WC predicts that orthorhombic PdPtNi6B4 [No. 38] (remark: doubtful: it includes the strain energy of another functional's geometry) has an enthalpy of mixing ΔH_mix from the Fmm2 end members PdNi3B2 and PtNi3B2 of -0.290 meV atom⁻¹.